compound, method, remark, hole barrier [eV]
film of hexagonal molybdenum monocarbide (10-10) on rhombohedral Ge4As2Te7(0001), r2SCAN+rVV10 with HSE06 band edges, this method failed a lab check: a barrier's change between two metals on one substrate, -0.01
Ta3Pd on amorphous ZrO2, r2SCAN with HSE06 band edges, a learned potential made the glass; doubtful, 3.949